r2SCAN meta-GGA predicts that tetragonal intermetallic Pd12Cu3In (space group #123) has a Pd–Cu nearest-neighbor distance of 2.70 Å, a shortest Pd–Pd distance of 2.70 Å and a Pd–In nearest-neighbor distance of 2.75 Å.